Simulation summary

compound  case  functional  remark  Co 2p3/2 core-level shift with respect to the substrate line [eV]  initial-state component of the Co 2p3/2 binding energy shift with respect to the substrate line [eV]  Co 2p3/2 XPS shift due to final-state effects, measured from the substrate's own peak [eV]
clean (0001) surface of cobalt  surface Co atom (bonded to 9 Co, and to In of the adsorbate; level with the adsorbate-free surface's top heavy atom; one of 2 alike) beside the adsorbed product of the step InMe3 → InMe2* + Me*, adsorption density 1.19 nm⁻²  r²SCAN ΔSCF on r²SCAN+rVV10 geometries  its lab check passed, but had no case like this; the product may have lower forms; about the mean of a spin-split line  -0.05  -0.12  0.07